P substituting for one Si atom at a depth of 3.3 Å in Ni/Si-terminated NiSi(010), shortest axis b, longest axis c | RPBE on rescaled rev-vdW-DF2 geometries (remark: the same calculation in rev-vdW-DF2 missed its lab check on pure metals) | ΔE for host + PH3(g) → host with P in place of one Si + 3/2 H2(g) + Si(s) 0.33 eV | segregation energy relative to the equivalent site 5.0 Å below the surface (negative if this site is favored) 0.03 eV